With DFT-r2SCAN, we obtain for a neutral Ge-site vacancy in half-Heusler GeIrNb (F-43m) (48-atom cell, from the pure elements) an E_form of 5.0 eV.
Calculations on the (100) surface of Ba-In-Ir-Sn compound BaIn₂Ir₄Sn₄ (I-42m) (10.6 Å film) with DFT-r2SCAN yield a surface energy per unit area of 1.7 J m-2.
Calculations on In2Se (P-3m1) with DFT-HSE06 yield an electronic DOS in a window of about ±0.2 eV centered on the Fermi energy of 0.263 states/eV per atom and a mean Fermi velocity ⟨v_F⟩ of 8.966 10⁵ m/s.
Calculations on the (010) surface of Rh-Cu-Al compound RhCu₅Al₆ (Cmmm) (12.6 Å film) with optB88-vdW yield a work function Φ of 4.8 eV.
With vdW-DF-cx, we obtain for a Cd-on-Sn substitution in Ca-Co-In-Sn compound Ca₃CoIn₃Sn₂ (P-62m) (1 in 6) (remark: doubtful: it includes the strain energy of another functional's geometry) a substitutional energy of 0.5 eV.
Calculations on the (110) surface of Sc-Ru-Pt compound Sc₃RuPt₂ (P4/mmm) (9.3 Å film) with DFT-r2SCAN yield a surface energy per unit area of 1.7 J m-2.
Calculations on a Co-on-Fe substitution in filled skutterudite EuFe₄P₁₂ (1 in 8) with OFR2 yield an electronic DOS in a window of about ±0.4 eV centered on the Fermi energy of 0.488 states/eV per atom, a spin polarization ratio near the Fermi energy of 47.31 %, a M_tot per cell of 11.66 μ_B and a largest atomic spin magnetic moment of 6.176 μ_B.
With HSE06+D3(BJ), we obtain for Se₅TaTeZr₂ (Cm) a volume per atom of 23 Å^3/atom.
Calculations on a neutral Ti interstitial in zirconium titanium nitride Zr₂TiN (Immm) (36-atom cell) with DFT-PBEsol yield an electronic DOS in a window of about ±0.4 eV centered on the Fermi energy of 0.792 states/eV per atom.
Calculations on the (110) surface of Pd-Cu-Al compound Pd₂CuAl₃ (P4/mmm) (8.6 Å film) with TM yield a calculated bandgap energy of 0.0 eV.
With PET-MAD-S 1.6 (machine-learned potential), we obtain for the (100) surface of CsTaSBr4 (C2) (11.3 Å film) a surface energy per unit area of 0.0 J m-2.
Calculations on the (110) surface of Ta-W-Mo compound TaW₄Mo₅ (P4/mmm) (8.9 Å film) with DFT-PBEsol yield a work function Φ of 4.8 eV.